DFT (PBEsol) run on TaPd2Ni (I4/mmm) finished: density of states within about 0.4 eV of the Fermi level = 0.454 states/eV per atom
DFT (r2SCAN) run on Rh3Ir (P63/mmc) finished: calculated band gap = 0.0 eV
DFT (r2SCAN) run on Mn2CoNiSi2 (Pmc21), 1 + 1 superlattice finished: formation energy = -0.5 eV per atom
DFT (PBEsol) run on MnCdSe2 (P-3m1), 3 + 3 superlattice (remark: not the ground state) finished: formation energy = -0.3 eV per atom
DFT (LDA) run on C1 Se1 Ta2 Te1, freestanding sheet finished: formation energy = -0.7 eV per atom
TASK run on SrCo2Ga2 (Fddd) (remark: doubtful: the gap is so narrow that the bands may be crossed or inverted) finished: calculated band gap = 0.1 eV
HISS run on C15 LaOs2 (Fd-3m) finished: calculated band gap = 0.0 eV; vs experiment: band gap = 0 eV (C15, a metal, no gap)
DFT (PBEsol) run on Ga4 S1 Se4 Te1 (Pmm2), periodic 2/2 multilayer finished: hole mass (harmonic mean over directions) = 0.458 m_e, shear modulus (Hill average) = 15.22 GPa, Young's modulus (Hill average) = 38.04 GPa, median energy of the optical transitions = 4.875 eV, Poisson's ratio (Hill average) = 0.250, longitudinal speed of sound in a polycrystal = 3.183 km/s